{"formula": "NiSi", "sg": "Pnma", "case": "interstitial Ni", "xc": "r2SCAN + transition-state theory with r2SCAN vibrations", "remark": "this method missed its lab check on diffusion in compounds", "log10(D_defect,a / cm² s⁻¹) at 300 °C": -19.9}
{"formula": "LuSi", "sg": "No. 63", "case": "interstitial lutetium (Lu_i)", "xc": "r2SCAN + transition-state theory with r2SCAN vibrations", "remark": "this method missed its lab check on diffusion in compounds; its lowest form is Lu on Si's site plus Si interstitial", "log10(D_defect,a / cm² s⁻¹) at 300 °C": -10.6}
{"formula": "the Rh vacancy on Al-terminated CsCl-type RhAl(111)", "case": "ideal cut, lowest-energy termination", "xc": "PBEsol + transition-state theory with r2SCAN vibrations", "remark": "the same calculation in r2SCAN missed its lab check on pure metals' adatoms; this ideal face wouldn't be stable in equilibrium", "lg D_defect (D in cm²/s, 300 °C)": -24.3, "log₁₀ δD (surface mass transport, cm³/s, 100 °C, stoichiometric)": -54.4, "log₁₀ δD (surface mass transport, cm³/s, 300 °C, stoichiometric)": -39.5, "log₁₀ δD (surface mass transport, cm³/s, 400 °C, stoichiometric)": -35.3}
{"formula": "ZrSi2", "sg": "No. 63", "case": "missing silicon atom (v_Si)", "xc": "RPBE + transition-state theory with r2SCAN vibrations", "remark": "the same calculation in r2SCAN missed its lab check on diffusion in compounds", "log10 of the defect diffusion coefficient along the b axis in cm²/s at 300 °C": -14.1}
{"formula": "VSi2", "sg": "No. 180", "case": "missing silicon atom (Va_Si)", "xc": "PBEsol + transition-state theory with r2SCAN vibrations", "remark": "the same calculation in r2SCAN missed its lab check on diffusion in compounds", "log10 of the defect diffusivity in the basal plane in cm²/s at 300 °C": -7.6}
{"formula": "Ru surface vacancy on Os2Al3-structured Ru2Al3(110) with mixed Al–Ru termination", "case": "bulk-terminated surface", "xc": "r2SCAN + transition-state theory with r2SCAN vibrations", "remark": "this method missed its lab check on pure metals' adatoms; a lower path may exist; uses lower magnetic states in which it wasn't relaxed; this ideal face wouldn't be stable in equilibrium", "lg D_defect (D in cm²/s, 300 °C, ⊥ [-110])": -24.7, "log10 of the surface-layer thickness–diffusivity product for mass transport (δD, cm^3 s^-1), 100 °C, across [-110], at exact stoichiometry": -52.5, "log10 of the surface-layer thickness–diffusivity product for mass transport (δD, cm^3 s^-1), 300 °C, across [-110], at exact stoichiometry": -37.2, "log10 of the surface-layer thickness–diffusivity product for mass transport (δD, cm^3 s^-1), 400 °C, across [-110], at exact stoichiometry": -33.0}
{"formula": "Rh vacancy on Si-terminated B20 RhSi(110)", "case": "ideal surface with the energetically preferred termination", "xc": "PBEsol + transition-state theory with r2SCAN vibrations", "remark": "the same calculation in r2SCAN missed its lab check on pure metals' adatoms; a lower path may exist", "lg D_defect (D in cm²/s, 300 °C, ⊥ [001])": -21.2, "log10 of the surface-layer thickness–diffusivity product for mass transport (δD, cm^3 s^-1), 100 °C, across [001], at exact stoichiometry": -51.4, "log10 of the surface-layer thickness–diffusivity product for mass transport (δD, cm^3 s^-1), 300 °C, across [001], at exact stoichiometry": -36.3, "log10 of the surface-layer thickness–diffusivity product for mass transport (δD, cm^3 s^-1), 400 °C, across [001], at exact stoichiometry": -32.1}
{"formula": "Sc atom adsorbed on the mixed Sc–Si termination of CrB-type ScSi(010)", "case": "ideal surface with the energetically preferred termination", "xc": "RPBE + transition-state theory with r2SCAN vibrations", "remark": "the same calculation in r2SCAN missed its lab check on pure metals' adatoms; uses lower magnetic states in which it wasn't relaxed", "log10 of the defect diffusivity along [001] in cm²/s at 300 °C": -4.7, "log₁₀ δD (surface mass transport, cm³/s, 100 °C, along [001], stoichiometric)": -48.1, "log₁₀ δD (surface mass transport, cm³/s, 300 °C, along [001], stoichiometric)": -34.5, "log₁₀ δD (surface mass transport, cm³/s, 400 °C, along [001], stoichiometric)": -30.7}
{"formula": "Al3Ti", "sg": "No. 139", "case": "interstitial aluminum (Al_i), D0_22 structure", "xc": "PBEsol + transition-state theory with r2SCAN vibrations", "remark": "the same calculation in r2SCAN missed its lab check on diffusion in compounds", "log10 of the defect diffusivity in the basal plane in cm²/s at 300 °C": -11.0}
{"formula": "atomic Ti adsorbed on the Si-terminated (111) surface of TiSi2 (Strukturbericht C54)", "case": "ideal cut, with a the shortest axis and c the longest", "xc": "r2SCAN + transition-state theory with r2SCAN vibrations", "remark": "this method missed its lab check on pure metals' adatoms; a lower path may exist; uses lower magnetic states in which it wasn't relaxed; another, rearranged cut of this plane is lower; the path runs obliquely to this direction", "lg D_defect (D in cm²/s, 300 °C, ⊥ [-110])": -16.3, "log10 of the surface-layer thickness–diffusivity product for mass transport (δD, cm^3 s^-1), 100 °C, across [-110], at exact stoichiometry": -48.0, "log10 of the surface-layer thickness–diffusivity product for mass transport (δD, cm^3 s^-1), 300 °C, across [-110], at exact stoichiometry": -34.6, "log10 of the surface-layer thickness–diffusivity product for mass transport (δD, cm^3 s^-1), 400 °C, across [-110], at exact stoichiometry": -30.9}
{"formula": "Ta2Si", "sg": "No. 140", "case": "interstitial silicon (Si_i)", "xc": "PBEsol + transition-state theory with r2SCAN vibrations", "remark": "the same calculation in r2SCAN missed its lab check on diffusion in compounds; a lower path may exist", "log10 of the defect diffusivity in the basal plane in cm²/s at 300 °C": -19.1}
{"formula": "the Lu adatom on Al/Lu-terminated C15 Al2Lu(110)", "case": "ideal cut, lowest-energy termination", "xc": "r2SCAN + transition-state theory with r2SCAN vibrations", "remark": "this method missed its lab check on pure metals' adatoms; its lowest form is Lu on Al's site plus Al adatom; uses lower magnetic states in which it wasn't relaxed; a lower electronic state may exist; this ideal face wouldn't be stable in equilibrium", "log10 of the defect diffusivity along [-110] in cm²/s at 300 °C": -18.1, "log₁₀ δD (surface mass transport, cm³/s, 100 °C, along [-110], stoichiometric)": -40.3, "log₁₀ δD (surface mass transport, cm³/s, 300 °C, along [-110], stoichiometric)": -29.5, "log₁₀ δD (surface mass transport, cm³/s, 400 °C, along [-110], stoichiometric)": -26.5}
{"formula": "OsSi", "sg": "No. 221", "case": "substitutional Os on the Si sublattice paired with a single Si vacancy", "xc": "RPBE + transition-state theory with r2SCAN vibrations", "remark": "the same calculation in r2SCAN missed its lab check on diffusion in compounds; uses lower magnetic states in which it wasn't relaxed", "base-10 logarithm of the defect diffusivity in cm²/s at 300 °C": -15.5}
{"formula": "Al2Ti", "sg": "No. 65", "case": "interstitial titanium (Ti_i), a < b setting", "xc": "PBEsol + transition-state theory with r2SCAN vibrations", "remark": "the same calculation in r2SCAN missed its lab check on diffusion in compounds; a lower path may exist", "log10(D_defect,a / cm² s⁻¹) at 300 °C": -11.9}
{"formula": "Cu2Al3", "sg": "No. 164", "case": "substitutional Al on the Cu sublattice paired with a single Cu vacancy", "xc": "r2SCAN + transition-state theory with r2SCAN vibrations", "remark": "this method missed its lab check on diffusion in compounds; a lower path may exist", "log10 Dd ∥ c (defect diffusivity in cm²/s, T = 300 °C)": -16.3}